Computed values

a-InGaZnO4 at a low density of 5.24 g/cm³, O atom (bonded to 2 In and 1 Ga; 2.69 Å from the defect) at an O vacancy holding two H (charge 0; as two H on metals; the missing O was bonded to 2 In and 1 Ga; nearest metals Ga at 1.8 Å, In at 2.3 Å, In at 2.4 Å, Ga at 3.2 Å and Ga at 3.4 Å)
functional: r²SCAN
remark: such values missed their lab check; a learned potential made the glass
nuclear quadrupole coupling constant C_Q of ¹⁷O: 3.92 MHz
electric-field-gradient (EFG) asymmetry η: 0.85